Simulation summary

compound  symmetry  system  functional  result
cubic antiperovskite Na3HTe  -  -  DFT (r2SCAN)  net magnetization 0.00 μB per atom
TlPd2Ca  Fm-3m  -  r²SCAN, for the best-conducting or the mean polarisation  lowest plasmon energy ħω_p (highest-conductivity or averaged polarization) 10.36 eV
ZrPt2Se6  P-3m1  temperature: 300  Boltzmann equation in PET-MAD, on a structure that the potential relaxed and DFT didn't  direction-averaged lattice thermal conductivity at 300 K from the phonon BTE with a machine-learning interatomic potential 23.06 W/(m·K); Tr(κ_L)/3 of the isotope-pure crystal at 300 K from the phonon Boltzmann equation with an ML interatomic potential 24.10 W/(m·K); avg. phonon linewidth/frequency (300 K, BTE, ML potential) 0.9 %; wave-like tunneling fraction of κ_L at 300 K from the Boltzmann transport equation with a machine learning potential 0.0 %; relative weight of the four-phonon channel in the scattering of phonons that carry heat, from MLIP-based Boltzmann transport at 300 K 6 %; phonon MFP at 50% of cumulative κ_L at 300 K from the Boltzmann transport equation with an MLIP 99.4 nm
Ga2ZrSe4  R3m  -  r²SCAN+rVV10  net magnetization 0.00 μB per atom